Calculated properties

| formula | system | functional | remark | standard Gibbs energy difference (products − reactants) at 25 °C [kJ mol⁻¹] |
|---|---|---|---|---|
| aqueous conversion of [Ti(C2O4)2(H2O)3] (pentagonal bipyramidal, singlet, ligand bound by 4 carboxyl O) to [Ti(C2O4)2(H2O)2] (octahedral, singlet, ligand bound by 4 carboxyl O) | balanced by liquid water; ligand, in any protonation state: oxalate | PBE0-D3(BJ)/SMD//B3LYP-D4 with no outer waters | not checked against measurements | -15.2 |
| aqueous conversion of [Fe(C2H3O2)(OH)(H2O)4] (octahedral, quintet, ligand bound by 1 carboxyl O) to [Fe(C2H3O2)(OH)(H2O)3] (trigonal bipyramidal, quintet, ligand bound by 1 carboxyl O) | balanced by liquid water; ligand, in any protonation state: acetate | ωB97M-V/SMD//B3LYP-D4 with no outer waters | not checked against measurements | -3.0 |
| aqueous conversion of [WOF4(H2O)]⁻ (distorted octahedral, doublet) to [WOF4]⁻ (square pyramidal, doublet) | balanced by liquid water | LC-ωPBE-D3(BJ)/SMD//B3LYP-D4 with no outer waters | not checked against measurements | 8.9 |
| aqueous conversion of [Ce(C2F3O2)(H2O)8]²⁺ (tricapped trigonal prismatic, doublet, ligand bound by 1 carboxyl O) to [Ce(C2F3O2)(H2O)6]²⁺ (square antiprismatic, doublet, ligand bound by 2 carboxyl O) | balanced by liquid water; ligand, in any protonation state: trifluoroacetate | r²SCAN-D4/SMD//B3LYP-D4 with no outer waters | not checked against measurements; Ce's f orbital was held fixed, which can move it by several kJ/mol | 14.9 |